DFT results

We ran optB86b-vdW on Ag1 Au1 Cl4 (#82) and found that its density is 4.59 g/cm³ and its energy above competing phases is 38 meV/atom.
When Li1 Sb1 Sr1 (#62) is calculated with DD-r2SCANH with spin-orbit coupling, the excess of the least direct gap over the band gap by DD-r2SCANH is 0.00 eV.
When Lu1 Rh3 (#221) is calculated with PBEsol, the net magnetic moment is 0.00 μB/atom.
We ran r2SCAN+rVV10 on Ga4 Mg3 S3 Se6 (#164) and found that its holes' distance to the next band at their edge is 0.00 eV, its electrons' least distance to the next band, among the states near their edge is 0.14 eV, its holes' least distance to the next band, among the states near their edge is 0.00 eV and its mean electron mass within the layers is 0.14 mₑ.